## polar Pca2₁ HfO2 containing Sr on 6.25% of cation sites together with compensating O-site vacancies on 3.12% of O sites, (001) layer biaxially strained by 0%, one Hf30Sr2O62 quasirandom cell, no configurational averaging
r2SCAN+rVV10 results
density ρ: 10.065 g cm⁻³
effective polar phonon frequency: 299 cm^-1

## dangling bond of N3≡Si• type near the Si3N4 interface with both polar faces of GaN, 5.1 Å into the amorphous Si3N4 from interface 2, the N face, (000-1), of GaN against Si3N4, total charge 0, reaction: among the atoms of Si-H + NH3, a step that breaks Si-H, Si-H and N-H and forms Si-H, Si-H and H-N
HISS results
remark: one path at one site in one model; a more direct path may be much lower; not checked against measurements
E_a (forward): 1.81 eV
barrier height for the reverse reaction: 1.81 eV

## β-silicon nitride, complex formed by interstitial hydrogen and a carbon atom occupying a silicon lattice site, charge 0, spin 1/2, about Cs symmetry, nucleus: Si with 4 N at 1.72 to 1.80 Å, 2.93 Å from the atom with the most spin, mean of 2 alike
r2SCAN on HSE06 geometries results
remark: this charge is never the stable one
N↑ − N↓ in the atom's Voronoi cell: 0.024 electrons

## gas-phase reaction BH2N(CH3)2 → CH3NCH2 + BH3
optB88-vdW//PBE0-D3(BJ) results
remark: not checked against measurements
Δ_rH(298 K): 252.8 kJ mol⁻¹

## 4H-SiC (P63mc) with P on 2.78% of the C sites (1.3×10²¹ cm⁻³), periodic array of neutral dopants, site beside 4 Si (hexagonal), at the undoped r2SCAN lattice, site symmetry 3m, no spin-orbit coupling
LAK on r2SCAN geometries results
remark: the same calculation in HSE06 missed its lab check; another form is close in energy, and other methods may prefer it
Drude effective mass of the dopant-free host with as many conduction electrons, modelled with rigid bands: 0.456 mₑ
unscreened intraband plasma energy ħω_p of the dopant-free host with the Fermi level rigidly shifted to the same electron density: 2.02 eV

## fcc-Cu(111)/CsCl-structured RuAl(110) heterointerface, bottom-up layer order, 18:8 surface-cell ratio, up to 1.3% applied strain, close-packed rows parallel
r²SCAN results
remark: this method missed its lab check; an idealized interface; it has moments that may be an artifact
W_adh, RuAl on Cu: 3.15 J m⁻²

## SiMe3(NEt2) adsorbed on hydroxylated α-Al2O3(0001), with 15.3 bridging OH per nm², 0.73 intact molecules per nm²
r2SCAN+rVV10 results
shortest donor-H-to-acceptor distance in O-H···N hydrogen bonds from the surface: 2.12 Å
largest change in d(Si–N) from the free to the adsorbed molecule: 0.032 Å
largest change in d(C–N) from the free to the adsorbed molecule: 0.018 Å

## Cu2Al3 [#164], interstitial aluminum
RPBE + transition-state theory with r2SCAN vibrations results
remark: the same calculation in r2SCAN missed its lab check on diffusion in compounds
log10 of the defect diffusivity in the basal plane in cm²/s at 300 °C: -5.3

## low-density amorphous InGaZnO4 (4.75 g/cm³), O atom (bonded to 2 In and 2 Zn; 3.77 Å from the defect) at an O vacancy holding one H (charge +1; as H on metal; the missing O was bonded to 2 In, 1 Ga and 1 Zn; nearest metals Zn at 2.1 Å, Ga at 2.2 Å, In at 2.6 Å, In at 2.7 Å and Ga at 3.3 Å)
HSE06 on r2SCAN geometries results
remark: such values missed their lab check; a learned potential made the glass
¹⁷O quadrupolar coupling constant C_Q: 2.98 MHz

## surface reaction MoF6_ads + H_ads → MoF5_ads + HF_ads on Si-terminated tetragonal MoSi2(112)
RPBE//rev-vdW-DF2 results
remark: a much lower path may exist; only an estimate, as no saddle converged; further bonds break past the saddle
reaction barrier referenced to the separately adsorbed reactants: 2.26 eV

## gas-phase dissociation ZrCl4(NMe3) → ZrCl4 + NMe3
PBE0-D3(BJ)//ωB97X-D3(BJ) results
remark: not checked against measurements
bond dissociation energy at 0 K: 0.99 eV

## the reaction Al(CH3)2(Cp)* → Al(CH3)(Cp)* + CH3* on Al/Co-terminated CoAl(110)
harmonic transition-state theory on RPBE//rev-vdW-DF2 results
remark: no saddle, as the path falls straight to the products
base-10 logarithm of the per-site reverse rate constant in s⁻¹ at 300 °C and unit coverages: -0.1
log10 of the reactive sticking probability at 300 °C: -8.3

## Ru(PhEt)(chd) adsorbed on Ru(0001) precovered with 5.0 O per nm², 1.59 nm² cell, PhEt: ethylbenzene, chd: 1,3-cyclohexadiene
RPBE//rev-vdW-DF2 results
remark: the same calculation in rev-vdW-DF2 missed its lab check on clean surfaces
binding energy to the surface (negative if bound): 0.62 eV
change in adsorbate binding energy from the clean surface (positive = weakened, negative = strengthened): 0.23 eV

## perovskite SrTiO3 with 4 Ca for Sr in 8 formula units, one quasi-random cell, (110) film clamped to the lattice of SrRuO3, space group P1, pseudocubic axes a ≤ b, single domain at 0 K and fixed strain
r2SCAN+rVV10 with PBEsol's Born charges and ε∞ results
remark: this method missed its lab check; the perovskite cell's tilts and polarity may come from its cation order; functionals give different space groups; for one orientation of the dopants; the cell is polar, so this may be a frozen ferroelectric's response; omits the quantum motion that keeps real SrTiO3 non-polar
⟨ε_s⟩: 454
static out-of-plane permittivity: 130
static dielectric constant ε_0 in the a direction: 212
total (electronic + ionic) dielectric constant along b: 43.0
c-axis static κ: 1110

## hydroxylated monoclinic ZrO2(-111) surface (4.5 bridging OH/nm²), surface O atom (bonded to H and Zr; accepting an H bond from N; 0.4 Å above the adsorbate-free surface's top heavy atom) beside intact adsorbed SiMe3(NHSiMe3), coverage = 0.75/nm2
r2SCAN+rVV10 results
remark: a bond of the surface opens
interatomic distance between bonded O and H atoms: 0.96 Å
interatomic distance between bonded O and Zr atoms: 2.07 Å
H-bond distance as acceptor, measured to the H on the donor N: 1.91 Å

## gas-phase dissociative ionization e⁻ + ZnMe(CH2SiMe3) → ZnMe⁺ + CH2SiMe3 + 2 e⁻
B2GP-PLYP-D3(BJ)//ωB97X-D3(BJ) results
remark: not checked against measurements
thermodynamic energy threshold E_thr at 0 K: 10.40 eV

## bare tetragonal SrTiO3(001), SrO-ended, surface O atom (bonded to Ti and 4 Sr; level with the surface's top heavy atom; one of 8 alike)
r2SCAN on r2SCAN+rVV10 geometries results
remark: the real surface's full reconstruction is left out
ground-state partial charge on O from Bader analysis: -1.38 e
final-state partial charge on O from Bader analysis, including the charge of the core hole: -0.83 e

## amorphous-phase Ga2O3, O atom (bonded to 3 Ga; 3.18 Å from the defect) at interstitial H (charge +1; as a hydroxyl; nearest metals Ga at 2.4 Å, Ga at 2.5 Å, Ga at 2.8 Å, Ga at 3.3 Å and Ga at 3.3 Å)
r²SCAN results
remark: such values missed their lab check; a learned potential made the glass; includes a lasting rearrangement of the glass
¹⁷O quadrupolar coupling constant C_Q: 5.55 MHz
asymmetry η_Q of the quadrupole coupling tensor: 0.57

## anatase-type TiO2 with Ti-site co-doping by 4 Ga and 4 Ta per 8 formula units, most stable ordering identified (P2/c), optimized at zero stress, undistorted anatase axes labeled so that a ≤ b
GGA-PBEsol results
remark: the same calculation in r2SCAN+rVV10 missed its lab check
frequency of the a-polarised soft phonon: 241 cm^-1
soft TO mode frequency for E ∥ b: 241 cm^-1
soft phonon frequency for polarization along c: 286 cm^-1
ratio of the soft-mode dielectric strength to the ionic permittivity along a: 0.11
b-axis soft-mode contribution normalized to the b-axis ionic dielectric constant: 0.11
ratio of the soft-mode dielectric strength to the ionic permittivity along c: 0.11

## decomposition of adsorbed CHCC to adsorbed CHC and adsorbed atomic carbon on the Mo(111) surface
harmonic transition-state theory on RPBE//rev-vdW-DF2 results
log₁₀ of the forward rate constant k_f (s⁻¹) at 200 °C: 1.7
log₁₀ of the forward rate constant k_f (s⁻¹) at 300 °C: 3.6
log₁₀ of the forward rate constant k_f (s⁻¹) at 400 °C: 5.0
base-10 logarithm of the per-site reverse rate constant in s⁻¹ at 300 °C and unit coverages: 2.6

## regular O atom (as a self-trapping site) near the interface of amorphous HfO2 on amorphous In3GaZn2O8, z = 6.2 Å into a-HfO2 (z = 0 at interface 2), bonding neighbors: 2 Hf
HSE results
remark: one site in one model; a metastable level; the glass itself may hold the carrier; this method missed its lab check
ε_vert(+1→0) − E_VBM(a-In3GaZn2O8): 2.40 eV
reorganization energy in the final charge state, q = +1 → 0: 1.60 eV
configuration coordinate displacement ΔQ for the +1/0 transition: 5.1 amu^½ Å

## isolated Bi adatom on an unsupported InSe monolayer
HSE results
remark: lacks dispersion, which matters here; such sites, shapes and spins missed their lab check
shortest Bi–Se interatomic distance at charge 0: 3.92 Å
height of the Bi atom above the outermost atomic plane (q = 0): 3.16 Å
Bader partial charge on the Bi atom, cell charge 0: 0.06 e

## H-covered AlN(0001) surface, reaction GaCl3(g) + H* → GaCl2* + HCl(g) (exchange with a surface group; the molecule's Cl atom bonds to the surface group's H atom, and the rest of the molecule stays on the surface) at a surface Al atom, fractional H surface coverage 0.75, slab supercell with 1.00 nm² surface area per side
r2SCAN+rVV10 results
remark: not checked against measurements; other bonds change too
ΔE‡_rev (adsorbed products): 1.33 eV

## surface reaction SiCl3CH3_ads → CH3_ads + SiCl3_ads on CoSi2(111), Si termination
harmonic transition-state theory on optB88-vdW//rev-vdW-DF2 results
remark: the same calculation in rev-vdW-DF2 missed its lab check on barriers; a structure isn't fully relaxed
log₁₀ of the forward rate constant k_f (s⁻¹) at 200 °C: -8.2
log₁₀ of the forward rate constant k_f (s⁻¹) at 300 °C: -4.5
log₁₀ of the forward rate constant k_f (s⁻¹) at 400 °C: -1.9
base-10 logarithm of the per-site reverse rate constant in s⁻¹ at 300 °C and unit coverages: -8.2
log10 of the reactive sticking probability at 300 °C: -16.4

## amorphous SiO2 surface with an OH density of 4.1 nm⁻², reaction [C6H4N3]* + HfCl4 → Cl* + [C6H4N3]HfCl3 at a full inhibitor layer of benzotriazole (bound by benzotriazole + OH* → C6H4N3* + H2O; 2.1 per nm²), less one molecule per cell,, at a gas pressure of 10 Pa, in a 1.45 nm² simulation cell
transition-state theory on rev-vdW-DF2//r2SCAN+rVV10 results
remark: not checked against measurements; an unconfirmed saddle; one patch of a glass that a learned potential made; the reference layer relaxed to a lower form; the slab has a lower form; with estimated vibrations
base-10 logarithm of the per-site net rate in s⁻¹ at 150 °C, assuming no competing reactions: -7.2
base-10 logarithm of the per-site net rate in s⁻¹ at 250 °C, assuming no competing reactions: -5.3
base-10 logarithm of the per-site net rate in s⁻¹ at 350 °C, assuming no competing reactions: -4.5

## amorphous In-Ga-Zn-O (In:Ga:Zn = 4:2:3), O atom (bonded to 1 In and 2 Ga; 1.68 Å from the defect) at interstitial H (charge +1; as a hydroxyl; nearest metals Zn at 2.3 Å, Zn at 2.4 Å, In at 2.7 Å, In at 2.8 Å and Ga at 2.9 Å)
HSE06 on r2SCAN geometries results
remark: such values missed their lab check; a learned potential made the glass; the structure isn't a minimum in HSE06; includes a lasting rearrangement of the glass
¹⁷O quadrupolar coupling constant C_Q: -4.36 MHz

## AlN (wurtzite), Zn content 8.33% and Si content 8.33% of cation sites, (0001) film, +3% biaxial strain, one Al40Zn4Si4N48 SQS, single-domain
r²SCAN results
remark: not checked against measurements
second-order elastic constant C11: 338 GPa
second-order elastic constant C12: 93 GPa
second-order elastic constant C13: 101 GPa
second-order elastic constant C33: 296 GPa
second-order elastic constant C44: 125 GPa

## clean RuAl(110), O atom (bonded to H and C, and to Ru of the surface) of intact adsorbed iPrOH, coverage = 1.00/nm2
PBEsol ΔSCF on r2SCAN+rVV10 geometries results
remark: its lab check passed, but had no case like this
O 1s BE (vs. E_F, one-point calibration to experiment): 533.13 eV

## wurtzite AlN with In on 25% of the cation sites, with the dopants filling whole columns along c, stress-free, Al36In12N48 cell, single domain
GGA-PBEsol results
remark: not checked against measurements
piezoelectric modulus e33: 1.39 C m⁻²
piezoelectric modulus e31: -0.61 C m⁻²
piezoelectric modulus e15: -0.38 C m⁻²
thin-film piezoelectric stress constant e31,f (clamped): -1.04 C m⁻²

## clean TiN(100), reaction [C2H2N3]* + Ru(tmm)(CO)3 → [C2H2N3]Ru(tmm)(CO)2* + CO (Ru(tmm)(CO)3 = tricarbonyl(trimethylenemethane)ruthenium) at a full inhibitor layer of 1,2,4-triazole (bound by triazole → C2H2N3* + ½ H2; 5.6 per nm²), less one molecule per cell,, at a gas pressure of 10 Pa, in a 1.78 nm² simulation cell
transition-state theory on r2SCAN+rVV10 results
remark: not checked against measurements; its electronic state is in doubt; with estimated vibrations
E_a(from adsorbed state, 250 °C) in the Arrhenius rate law: 1.66 eV
lg(A/s⁻¹) for the forward reaction of the adsorbed reactant, T = 250 °C: 11.3
log10 of the rate constant from the adsorbed state in s⁻¹ at 250 °C: -4.7
log10 of the rate constant of the reverse reaction in s⁻¹ at 250 °C: 8.0
log10 of the reaction probability per impingement at T = 250 °C: -13.9

## amorphous HfO2 on monolayer MoS2, O atom (bonded to 2 Hf at 1.99 to 2.02 Å with an angle of 153°; 1.7 Å from the defect's centre; 2.4 Å into the amorphous HfO2 from the interface) at an O vacancy (charge +2; 2.1 Å into the amorphous HfO2 from the interface) in a stack
PBEsol ΔSCF on HSE06+D3(BJ) geometries results
remark: atoms' shifts narrowly missed their lab check; one small model of the interface; not converged with the cell's size
O 1s chemical shift relative to the same atom in the absence of the defect: 0.23 eV
initial-state term of ΔE_B(O 1s) relative to the same atom in the defect-free model: 0.37 eV

## atomic Cl adsorbed on Si-terminated NiSi2(111) precovered with 3.3 (EtCp) per nm², surface cell area 1.54 nm²
rev-vdW-DF2 results
remark: this method missed its lab check on clean surfaces; the layer rearranges into a lower form than its reference; the search may have missed a lower arrangement of the layer; the clean surface's cell may differ in width
change in adsorbate binding energy from the clean surface (positive = weakened, negative = strengthened): 0.36 eV